Simulation summary

| formula | case | method | remark | harmonic wavenumber (intensity-weighted mean) [cm-1] | harmonic wavenumber with D in place of H [cm-1] |
|---|---|---|---|---|---|
| α-cristobalite SiO2(101) with 4.9 single silanols per nm² | band of the O-H stretch of weakly hydrogen-bonded OH bonded to Si (the higher in wavenumber of 2 such; 3 modes per cell) at the reacting site before the step O-H* + Hf(OMe)4 → O-Hf(OMe)3* + MeOH, 1.6 nm² cell | r²SCAN+rVV10 | such values missed their lab check in r2SCAN+rVV10 | 3773 | 2747 |